Computed values

Pt2Ru2GeSi3 (Pm), -1.5% biaxial strain in the (001) plane
functional: PET-OMAD-S (machine-learned potential)
energy relative to the unstrained cell: 6.598 meV/atom
mean in-plane stress, positive in tension: -5.017 GPa

ordered Hf0.25Zr0.75O2 (Amm2), (001)-plane biaxial strain: +1.5%
functional: r²SCAN
remark: doubtful: it includes the strain energy of another functional's geometry
energy relative to the unstrained cell: 16.77 meV/atom

cobalt nickel boride (CoNiB) (Ima2), (001)-plane biaxial strain: +0.8%
functional: PET-OMat-S (machine-learned potential)
energy relative to the unstrained cell: 1.301 meV/atom
mean in-plane stress, positive in tension: 2.976 GPa

magnesium cadmium zinc sulfide (MgCdZn2S4) (P3m1), (0001) in-plane biaxial strain of +1%, no out-of-plane cell relaxation
functional: GGA-PBEsol
energy relative to the unstrained cell: 1.627 meV/atom
mean in-plane stress, positive in tension: 1.429 GPa

CuPt-ordered GaAs0.5Sb0.5 (R3m), -1.5% uniaxial deformation along [0001]
functional: r²SCAN
energy relative to the unstrained cell: 2.238 meV/atom
uniaxial stress, positive in tension: -1.826 GPa

t-zirconium(IV) oxide, (001) in-plane biaxial strain of -2.4%, no out-of-plane cell relaxation
functional: rigid-ion Morse (force field)
remark: doubtful
energy relative to the unstrained cell: 33.61 meV/atom
mean in-plane stress, positive in tension: -21.59 GPa

BaSiO3 (Amm2), +2% biaxial strain in the (001) plane
functional: rigid-ion Morse (force field)
energy relative to the unstrained cell: 8.091 meV/atom
mean in-plane stress, positive in tension: 4.676 GPa

Al1 As2 In2 Sb1 (P3m1), (0001)-plane biaxial strain: +1.6%
functional: PET-OMat-S+D3(BJ) (machine-learned potential)
energy relative to the unstrained cell: 4.357 meV/atom
mean in-plane stress, positive in tension: 1.479 GPa

dipalladium silicide (Fm-3m), (001)-plane biaxial strain: +1%
functional: PET-OMat-S (machine-learned potential)
energy relative to the unstrained cell: 1.441 meV/atom
mean in-plane stress, positive in tension: 1.586 GPa

4H-carborundum, [11-20], [1-100] shear strain component = +2.4%
functional: GFN1-xTB (tight binding)
energy relative to the unstrained cell: 2.778 meV/atom
shear stress: 3.283 GPa

TiNbW2Co8 (P3m1), +1.5% biaxial strain in the (11-20) plane
functional: PET-OMat-S (machine-learned potential)
energy relative to the unstrained cell: 6.346 meV/atom
mean in-plane stress, positive in tension: 5.321 GPa

lithium indium ditelluride (P3m1), (0001)-plane biaxial strain: +1.5%
functional: GGA-PBE
energy relative to the unstrained cell: 2.972 meV/atom
mean in-plane stress, positive in tension: 0.796 GPa

CeLaTe6, sheet, -1% biaxial strain in its plane
functional: PET-OMat-S (machine-learned potential)
energy relative to the unstrained cell: 2.885 meV/atom
mean in-plane stress, positive in tension: -1.950 N/m

CuAu-ordered GaP0.5As0.5 (P-4m2), (100)-plane biaxial strain: +2%
functional: GGA-PBEsol
energy relative to the unstrained cell: 7.973 meV/atom
mean in-plane stress, positive in tension: 3.164 GPa

lanthanum scandium aluminum oxide (La2ScAlO6) (I4/m), (001) in-plane biaxial strain of +3%, no out-of-plane cell relaxation
functional: GGA-PBEsol
energy relative to the unstrained cell: 23.28 meV/atom
mean in-plane stress, positive in tension: 10.02 GPa

intermetallic PbBi (C2/m), (001)-plane biaxial strain: -1.6%
functional: PET-OMAD-S (machine-learned potential)
remark: doubtful: it relaxed to a cell whose proportions differ from the given one's by over 8%
energy relative to the unstrained cell: 2.989 meV/atom
mean in-plane stress, positive in tension: -0.912 GPa

h-BN-type magnesium monoxide, (11-20)-plane biaxial strain: -0.8%
functional: GGA-PBE
energy relative to the unstrained cell: 0.918 meV/atom
mean in-plane stress, positive in tension: -1.468 GPa

C2 Ge1 Mn6 Sn1 (P4/mmm), +3% uniaxial deformation along [001]
functional: SevenNet-0 (machine-learned potential)
energy relative to the unstrained cell: 6.185 meV/atom
uniaxial stress, positive in tension: 5.703 GPa

PbSn4S5 (I4/mmm), +2% uniaxial strain along [001], other dimensions held
functional: GGA-PBEsol
energy relative to the unstrained cell: 3.982 meV/atom
uniaxial stress, positive in tension: 2.591 GPa

ordered Mg0.5Zn0.5O (Pmn2_1), (001)-plane biaxial strain: -0.8%
functional: GGA-PBE
energy relative to the unstrained cell: 1.102 meV/atom
mean in-plane stress, positive in tension: -1.656 GPa

wurtzite Si0.5Ge0.5, +1% uniaxial deformation along [1-100]
functional: r²SCAN
energy relative to the unstrained cell: 1.096 meV/atom
uniaxial stress, positive in tension: 1.646 GPa

alpha-tungstia (P4/ncc), +3% uniaxial deformation along [110], cell otherwise fixed
functional: CHGNet 0.3.0 (machine-learned potential)
remark: doubtful
energy relative to the unstrained cell: 20.19 meV/atom
uniaxial stress, positive in tension: 15.10 GPa

wurtzite CdSe (P63mc), +1.6% biaxial strain in the (11-20) plane, other dimensions held
functional: PET-OMAD-S (machine-learned potential)
energy relative to the unstrained cell: 4.895 meV/atom
mean in-plane stress, positive in tension: 1.694 GPa

alpha-plumbous oxide, (001)-plane biaxial strain: -1.5%
functional: r2SCAN+D3(BJ)
energy relative to the unstrained cell: 3.610 meV/atom
mean in-plane stress, positive in tension: -1.990 GPa

TiO2 (P3121), +1.5% uniaxial strain along [0001]
functional: Buckingham (force field)
energy relative to the unstrained cell: 0.351 meV/atom
uniaxial stress, positive in tension: 0.351 GPa

Bi2AlFeO6 (R3), +1.5% uniaxial strain along [0001]
functional: MACE-MPA-0 (machine-learned potential)
remark: not the ground state
energy relative to the unstrained cell: 1.341 meV/atom
uniaxial stress, positive in tension: 2.287 GPa

Co7 Ge3 Si3 Ti4 (R3m), (0001)-plane biaxial strain: -3%
functional: PET-OMat-S (machine-learned potential)
energy relative to the unstrained cell: 29.22 meV/atom
mean in-plane stress, positive in tension: -12.93 GPa

Hf1 Mg4 O8 Si1 (C2/m), +2% uniaxial deformation along [010]
functional: PET-OMAD-S (machine-learned potential)
energy relative to the unstrained cell: 1.914 meV/atom
uniaxial stress, positive in tension: 2.691 GPa

ordered W0.5Mo0.5S2, 2D sheet, biaxial in-plane strain ε = +2%
functional: GGA-PBEsol
energy relative to the unstrained cell: 12.09 meV/atom
mean in-plane stress, positive in tension: 3.346 N/m

intermetallic AlAg (C2/m), (100)-plane biaxial strain: -0.5%
functional: PET-MAD-S 1.6 (machine-learned potential)
energy relative to the unstrained cell: 0.330 meV/atom
mean in-plane stress, positive in tension: -0.620 GPa

Fe5Co2 (Fmmm), -2.4% biaxial strain in the (001) plane
functional: PET-OMat-S (machine-learned potential)
energy relative to the unstrained cell: 13.63 meV/atom
mean in-plane stress, positive in tension: -8.315 GPa

Mo2 S3 Te5 W2 (Pm), (001) in-plane biaxial strain of -3.6%, no out-of-plane cell relaxation
functional: rev-vdW-DF2
remark: doubtful
energy relative to the unstrained cell: 40.10 meV/atom